First-principles data

crystal & space group & case & theory & long-wave refractive index by independent particles & long-wave birefringence by independent particles \\
\hline
actinium zirconium niobium oxide (AcZrNbO$_6$) & P$\bar{3}$1c, No. 163 & gap: HSE06, wavelength: 589, thickness: 500 & r²SCAN with independent particles and HSE06's gap, at long wavelengths & 2.01 & 0.073 \\
LiCa$_3$Mg$_5$P$_5$S & P3m1, No. 156 & gap: G0W0, wavelength: 589, thickness: 500 & r²SCAN with independent particles and G0W0's gap, at long wavelengths & 2.43 & 0.027 \\